First-principles data

Crystal & Space group & System & Theory & Remark & Result \\
\hline
SrLaNiO4 & Cmcm & - & PBEsol & doubtful: the average over energy may be far from the value at the Fermi level itself, and can even change the other way & N(E) within ~0.4 eV of EF 0.185 states/eV per atom \\
Sr2V2O7 & P-1 & neutral native strontium interstitial, 44-site supercell & r²SCAN+D3(BJ) & doubtful & calculated largest eigenvalue gap in the neighborhood of the Fermi level 2.427 eV \\
Sc6GeSe2S3 & C2/m & (010) surface, 16.8 Å film & HSEsol & - & N(E) within ~0.2 eV of EF 0.383 states/eV per atom \\
RbK4F5 & C2/m & (010) surface, 7.6 Å film & HSE06 & - & calculated minimum direct band gap 6.284 eV \\
Mg7In2Ga2 & C2/m & Pb substituting for In, 1 in 6 & LDA & - & N(E) within ~0.4 eV of EF 0.359 states/eV per atom \\
(110)-oriented Ba2Ca3Ag2 surface & C2/m & film 8.4 angstroms in thickness & r²SCAN+SOC & - & vacuum work function 2.5 eV \\
Rb3AuBr2 & I4/mmm & cesium at the rubidium position (next to 4 Au and 2 Br), substitution level 1/15 & PET-MAD-S 1.6+D3(BJ) (machine-learned potential) & - & energy of substitution -0.1 eV \\
RbBaHgBi & F-43m & neutral barium-on-rubidium antisite, 32-atom cell, chemical potentials of the pure elements & HSE06 & doubtful: it includes the strain energy of another functional's geometry & defect formation energy -0.9 eV \\
La2YSb2 & P4/mbm & neutral antimony vacancy, 30-atom cell, chemical potentials of the pure elements & PET-MAD-S 1.6 (machine-learned potential) & - & defect formation energy 3.8 eV \\
V6CrRu5 & Immm & - & PET-OMat-S (machine-learned potential) & - & G_VRH 96.80 GPa; isotropic Young's modulus in the Voigt–Reuss–Hill (VRH) scheme 255.6 GPa; ν_VRH 0.320; longitudinal sound velocity vl (polycrystalline) 6.392 km s⁻¹; shear sound speed (polycrystalline) 3.288 km s⁻¹; θD^el 462.3 K \\
BaPb3 & - & (0001) surface slab, film thickness ~14 Å & r²SCAN+rVV10 & - & vacuum work function 3.2 eV \\
(110)-oriented VCrIrSi surface & F-43m & film 8.2 angstroms in thickness & v2-sregTM & doubtful & calculated Eg 0.0 eV \\
Al3GaSb3As & R3m & Sn substituting for Sb, 16.7% Sn & r2SCAN & - & cell parameter a 8.568 Å; c-axis lattice parameter 10.49 Å; ⟨d⟩ from the doped site to its 4 NNs 2.643 Å; per-atom volume change ΔV/V0 0.185 % \\
Sc2SiSe & R-3m & (11-20) surface, 7.6 Å film & r2SCAN & - & mean nearest-neighbor separation 2.631 Å; slab thickness between the outermost nuclei 6.052 Å; smallest interatomic separation 2.558 Å \\
TaNi2P2 & - & (11-20) surface slab, thickness ≈ 15 Å, indices referred to the ordered cell, Pt substituted for the outermost Ni & vdW-DF-C09 & - & vacuum work function 5.0 eV \\
ReI3 & P21/m & tungsten at the rhenium position (7-fold site), substitution level 1/6 & rVV10 & - & total spin moment ms of the cell 1 μ_B; maximum site-projected spin moment 0.162 μ_B \\
NiPtSi2 & Pmn21 & - & PET-OMat-S (machine-learned potential) & - & formation energy -0.6 eV/atom \\
CuC4NH3I & P-1 & - & rev-vdW-DF2 & - & effective mass of electrons 1.95 m_0 \\
(100)-oriented ScAlGe surface & Cmcm & film 7.9 angstroms in thickness & mBEEF & - & N(E) within ~0.2 eV of EF 0.424 states/eV per atom \\
Sc6PAs5 & C2/m & - & HSE06 & doubtful: it includes the strain energy of another functional's geometry & formation energy -1.6 eV/atom \\
GaAl3As4 & P3m1 & neutral gallium-on-arsenic antisite (site 4 of 4), 32-site supercell & mBJ & - & calculated highest occupied to lowest unoccupied eigenvalue gap 0.000 eV \\
(001)-oriented Ni8ZnSi2 surface & Immm & film 5.3 angstroms in thickness & r2SCAN & - & N(E) within ~0.2 eV of EF 0.872 states/eV per atom; spin polarisation of the electronic states near the Fermi level -62.28 %; maximum site-projected spin moment 0.678 μ_B \\
Mn2Fe5Co & R3m & - & LDA & - & N(E) within ~0.4 eV of EF 1.583 states/eV per atom \\
WMo2S3Se3 & P3m1 & tellurium at the selenium position (site 2 of 3), substitution level 1/12 & r²SCAN+D3(BJ) & - & cell parameter a 3.241 Å; c-axis lattice parameter 19.16 Å; ⟨d⟩ from the doped site to its 3 NNs 2.686 Å; per-atom volume change ΔV/V0 1.132 % \\